Simulation summary

reaction between surface-bound ZnCl and H that leaves Zn and HCl adsorbed on the (0001) plane of cobalt by harmonic transition-state theory on RPBE//rev-vdW-DF2 (remark: probably too high; only an estimate, as no saddle converged) => lg(kf/s⁻¹) at 200 °C, site-normalised, unit coverages -4.3, lg(kf/s⁻¹) at 300 °C, site-normalised, unit coverages -0.9, lg(kf/s⁻¹) at 400 °C, site-normalised, unit coverages 1.6, log10 of the reverse rate constant in s⁻¹ at 300 °C, per site at unit coverages 13.1
gas-phase reaction CH3C(CH2)NCH2 → CH3CCH2 + CH2N by r²SCAN+rVV10//PBE0-D3(BJ) (remark: not checked against measurements) => ΔH_rxn at 298 K 327.6 kJ mol⁻¹
wurtzite beryllium oxide (space group P6₃mc), Be-site B (B_Be), direction-averaged, q = +1, n_def = 1e20 cm⁻³, carrier-phonon scattering not included by HSE06 (partly with r²SCAN force constants) + T-matrix and Boltzmann transport (remark: the same calculation in r2SCAN missed its lab check on dopants that give free carriers; the defect's scattering is probably a little low) => κL (300 K, defect IFC perturbation only) 276 W/(m·K)
Cl-covered Si(001)-2×1, strained by −3.0% in its plane, reaction SiCl2(g) + Cl* → SiCl3* (insertion in a surface bond) at a surface Si atom, 2.22 nm² cell by rev-vdW-DF2//r²SCAN+rVV10 (remark: not checked against measurements) => transition-state energy relative to the adsorbed state 0.47 eV, transition state energy with respect to the isolated reactants 0.20 eV, Ea,rev 1.27 eV, overall reaction barrier, maximum energy rise from any state to a subsequent state 0.47 eV
a-HfO₂ with an OH site density of 6.7 sites/nm², methanesulfonic acid adsorbed, surface cell area 1.19 nm² by transition-state theory on r²SCAN+rVV10 (remark: not checked against measurements; one patch of a glass that a learned potential made) => Arrhenius E_des for intact molecular desorption at 250 °C 1.15 eV, log10 of the prefactor of molecular desorption in s⁻¹ at 250 °C 17.8, base-10 logarithm of the rate constant for desorption of the intact molecule in s⁻¹ at 150 °C 4.2, base-10 logarithm of the rate constant for desorption of the intact molecule in s⁻¹ at 250 °C 6.8, base-10 logarithm of the rate constant for desorption of the intact molecule in s⁻¹ at 350 °C 8.6, base-10 logarithm of the rate constant for desorption of the intact molecule in s⁻¹ at 450 °C 9.8
O adatom on clean Ru(0001), at an adsorbate coverage of 0.99 per square nanometre by RPA@PBEsol//r²SCAN+rVV10 => binding energy to the surface (negative if bound) -5.26 eV
fluorinated α-Al2O3(0001), with 15.3 bridging F per nm², etch step *AlF3 + *O + HF(g) + HF(g) → *AlF3-F + *O-H + HF(g) (HF splitting its H-F bond over AlF3 and O, with a second HF as the proton's relay), 1.37 nm² supercell by transition-state theory on rev-vdW-DF2//r²SCAN+rVV10 (remark: not checked against measurements; a lower path may exist; a surface atom is also pulled from its site) => log10 of the rate coefficient in s⁻¹ for crossing the activation barrier from the adsorbed state, 25 °C -49.8, log10 of the rate coefficient in s⁻¹ for crossing the activation barrier from the adsorbed state, 250 °C -24.1, log10 of the rate coefficient in s⁻¹ for crossing the activation barrier from the adsorbed state, 600 °C -10.5
reaction AsO₂(OH)(g) + e⁻ → AsO(OH)⁺(g) + O⁻(g) + e⁻ by B2GP-PLYP-D3(BJ)//ωB97X-D3(BJ) (remark: not checked against measurements) => thermochemical reaction threshold ΔE(0 K) 12.10 eV
hydrogenated amorphous SiCN with 21 atomic percent hydrogen (simulated as Si₄₆N₃₂C₂₆H₂₈), one HF molecule, guest in the most stable position of one cell, its centre 2.01 Å from the nearest atom of the empty glass, nearest guest–host pair H–N at 1.62 Å by rev-vdW-DF2 on r²SCAN+rVV10 geometries (remark: not checked against measurements; the glass is a bond-switching model; for the intact gas, which may also react with the glass) => solution energy E_sol (gas-phase reference, negative = bound) -0.72 eV
gas-phase reaction AlH2(CH3) → AlH(CH2) + H2 by ωB97M-V//PBE0-D3(BJ) (remark: not checked against measurements) => ΔH_rxn at 298 K 276.8 kJ mol⁻¹
bare Ir(111), Al atom (bonded to 2 C, and to 3 Ir of the surface) of intact adsorbed AlEt3, coverage 0.98 per nm² by PBEsol ΔSCF on r²SCAN+rVV10 geometries (remark: its lab check passed, but had no case like this; partly dissociated, with a bond stretched by over 18%; its calibration, in a metal, may not carry over) => Al 2p3/2 core-level binding energy relative to EF (calibrated against one experimental peak) 72.79 eV
the gas-phase dissociative electron attachment e⁻ + CuCl(SMe2) → CuCl⁻ + Me2S by r²SCAN-D4//ωB97X-D3(BJ) (remark: not checked against measurements) => thermochemical reaction threshold ΔE(0 K) 0.50 eV